Calculated properties

Compound, Case, Functional, Remark, Reaction threshold energy from thermochemistry at 0 K [eV]
gas-phase dissociative ionization e⁻ + PhEt → CH2Ph⁺ + CH3 + 2 e⁻, parent molecule: ethylbenzene, B2GP-PLYP-D3(BJ)//ωB97X-D3(BJ), this method's mean absolute error is over its lab check's limit, 10.35
gas-phase ion-pair formation e⁻ + NiH(acac) → NiH⁺ + acac⁻ + e⁻, acac: acetylacetonato, PBE0-D3(BJ)//ωB97X-D3(BJ), not checked against measurements, 9.36
gas-phase dissociative ionization e⁻ + PH2(NMe2) → PH2 + NMe2⁺ + 2 e⁻, -, ωB97M-V//ωB97X-D3(BJ), "not checked against measurements; a ground state's spin is unsure; the ion is taken intact, though it has a lower isomer", 11.65
reaction IrO2F(g) + e⁻ → IrO2(g) + F⁻(g), -, ωB97M-V//ωB97X-D3(BJ), not checked against measurements, 0.61
"dissociative (e,2e) reaction of gas-phase BHCl leading to neutral BH and the Cl⁺ ion", -, ωB97M-V//ωB97X-D3(BJ), not checked against measurements, 17.38
gas-phase dissociative ionization e⁻ + CuCl(PMe3) → CuCl + PMe3⁺ + 2 e⁻, -, ωB97M-V//ωB97X-D3(BJ), not checked against measurements, 9.98
gas-phase electron-impact dissociative ionization BCl + e⁻ → B⁺ + Cl + 2e⁻, -, B2GP-PLYP-D3(BJ)//ωB97X-D3(BJ), not checked against measurements, 13.59
dissociative attachment process e + CH2Br → H + CHBr⁻ in the gas phase, -, r2SCAN-D4//ωB97X-D3(BJ), not checked against measurements, 2.90
the gas-phase dissociative ionization e⁻ + VMe2 → VMe⁺ + CH3 + 2 e⁻, -, CCSD(T)//ωB97X-D3(BJ), not checked against measurements; a structure keeps a stray imaginary mode, 9.28
"dissociative (e,2e) reaction of gas-phase NiHI leading to neutral NiI and the H⁺ ion", -, CCSD(T)//ωB97X-D3(BJ), not checked against measurements, 15.75
the gas-phase dissociative electron attachment e⁻ + Ta(NMe2)2 → Ta(NMe2)⁻ + NMe2, -, B2GP-PLYP-D3(BJ)//ωB97X-D3(BJ), not checked against measurements, 4.00
"dissociative (e,2e) reaction of gas-phase SnH2(NH2) leading to neutral SnH(NH2) and the H⁺ ion", -, B2GP-PLYP-D3(BJ)//ωB97X-D3(BJ), not checked against measurements, 14.94
the gas-phase ion-pair formation e⁻ + c-C4H8 → C4H7⁺ (SMILES [CH]1CCC1) + H⁻ + e⁻, parent molecule: cyclobutane, B2GP-PLYP-D3(BJ)//ωB97X-D3(BJ), not checked against measurements, 10.50
gas-phase dissociative ionization e⁻ + AlCl(NHtBu) → AlCl⁺ + NHtBu + 2 e⁻, -, PBE0-D3(BJ)//ωB97X-D3(BJ), not checked against measurements, 11.40
the gas-phase dissociative electron attachment e⁻ + InHBr2 → InBr2⁻ + H, -, CCSD(T)//ωB97X-D3(BJ), not checked against measurements, -0.57
gas-phase dissociative electron attachment e⁻ + SiCl2(OSiMe3) → SiCl2⁻ + OSiMe3, -, B2GP-PLYP-D3(BJ)//ωB97X-D3(BJ), not checked against measurements, 2.85